First-principles data

| crystal | symmetry | case | method | remark | result |
|---|---|---|---|---|---|
| zinc-blende SiGe | F-43m | vacancy of Ge next to a vacancy of Si, an ordered alloy, charge -2, spin 1, about Cs symmetry, nucleus: Si with 3 Ge at 2.41 to 2.51 Å, 4.33 Å from the atom with the most spin, mean of 2 alike | PBEsol on HSE06 geometries | not a gapped ground state in this method | integrated spin magnetization in the atom's Voronoi volume 0.049 electrons |
| InGaZnO₄ in a low-density amorphous state at 5.53 g/cm³ | - | Zn atom (neighbours O at 1.84, 1.90 and 2.02 Å; nearest metal Zn at 2.88 Å; 2.37 Å from the defect) at an O vacancy (charge +2; the missing O was bonded to 1 In, 1 Ga and 1 Zn; nearest metals Zn at 2.4 Å, In at 2.5 Å, Ga at 2.7 Å, Zn at 3.0 Å and In at 3.2 Å) | r2SCAN | such values missed their lab check; a learned potential made the glass; the sign means little, as η is near 1 | zinc-67 quadrupolar coupling C_Q 43.4 MHz; η (EFG) 0.91 |
| amorphous SiO₂ (4.1 OH/nm²) after the reaction O-H* + Ru(PhEt)(Et-chd) → O-Ru(PhEt)(Et-chd·H)* | - | reaction Ru(PhEt)(Et-chd·H)* + H2 → RuH(PhEt)(Et-chd·H)* + H* (with that H on an atom that held the fragment), 1.45 nm² supercell, gas pressure 10 Pa | transition-state theory on r2SCAN+rVV10 | not checked against measurements; a by-product's leaving isn't counted; a lower path may exist; a product has no bond to the surface, and might desorb; one patch of a glass that a learned potential made; other bonds change too; the precursor's own reaction is doubtful; the product can fall back, so it assumes a further step that takes 1 s; the saddle may be that of another motion; the slab has a lower form; with estimated vibrations | log₁₀ of the net reaction rate per surface site (s⁻¹) at 150 °C, side reactions ignored -5.8; log₁₀ of the net reaction rate per surface site (s⁻¹) at 250 °C, side reactions ignored -6.5; log₁₀ of the net reaction rate per surface site (s⁻¹) at 350 °C, side reactions ignored -7.1; log₁₀ of the net reaction rate per surface site (s⁻¹) at 450 °C, side reactions ignored -7.5 |
| gaseous Al(CH3CH2CH2CH2)(CH3)2 | - | 10 Pa in 100 Pa N₂ | r2SCAN-D4//PBE0-D3(BJ) | not checked against measurements | log10 f_monomer at equilibrium, formula-unit basis, 100 °C 0.0; log10 f_monomer at equilibrium, formula-unit basis, 200 °C 0.0; log10 f_monomer at equilibrium, formula-unit basis, 300 °C 0.0; log10 f_monomer at equilibrium, formula-unit basis, 400 °C 0.0 |